1. cubic Pd$_{3}$Sb (No. 221): DFT (r2SCAN) volume 16 Å³/atom
2. monoclinic MgPd$_{5}$Te$_{4}$ (No. 5): DFT (PBEsol) volume 21 Å³/atom
3. monoclinic MgTaNbO$_{6}$ (No. 8): r2SCAN0 volume 11 Å³/atom
4. tetragonal YScRh$_{2}$Te$_{2}$ (No. 115): r2SCAN+rVV10 volume 22 Å³/atom
5. rhombohedral KYMgCdSeS$_{3}$ (No. 160): r2SCAN+rVV10 volume 26 Å³/atom
6. tetragonal Li$_{2}$MgCdAl$_{2}$P$_{4}$ (No. 82): DFT (r2SCAN) volume 19 Å³/atom
7. cubic Mn$_{2}$WAl (No. 225): DFT (r2SCAN) volume 14 Å³/atom
8. orthorhombic Ti$_{10}$Ga$_{4}$Sn$_{3}$ (No. 51): DFT (r2SCAN) volume 17 Å³/atom
9. tetragonal Ir$_{3}$AsP (No. 139): DFT (r2SCAN) volume 17 Å³/atom
10. monoclinic Li$_{2}$FeCr$_{3}$O$_{8}$ (No. 12): DFT (r2SCAN) volume 10 Å³/atom
11. TaV3O10 (P4): DFT (r2SCAN) volume 13 Å³/atom
12. monoclinic Cs$_{2}$Hg$_{3}$C$_{22}$ (No. 12): DFT (r2SCAN) volume 14 Å³/atom
13. monoclinic Ca$_{8}$Cd$_{7}$As$_{6}$Se$_{6}$ (No. 8): DFT (r2SCAN) volume 25 Å³/atom
14. monoclinic MgZnSnIrSbO$_{8}$ (No. 4): hybrid DFT (HSE06) volume 12 Å³/atom
15. BeGaAl2GeN5 (Cmc21): DFT (r2SCAN) volume 10 Å³/atom
16. rhombohedral Sc$_{2}$TeSe$_{2}$ (No. 166): DFT (r2SCAN) volume 27 Å³/atom